Computed values

Calculations on Ga on Si's site in 3C-SiC (F-43m) (charge -1, no free-carrier scattering, 1e20 defects/cm³) with HSE06 (partly with r²SCAN force constants) + T-matrix and Boltzmann transport (remark: the same calculation in r2SCAN missed its lab check on dopants that give free carriers; the defect's scattering is probably a little low; may not be converged in the phonon mesh) yield a κ$_L$ (300 K, boundary MFP 20 nm) of 31.6 W/(m·K), a κ$_L$ (300 K, boundary MFP 100 nm) of 71.5 W/(m·K) and a κ$_L$ (300 K, boundary MFP 1000 nm) of 125 W/(m·K).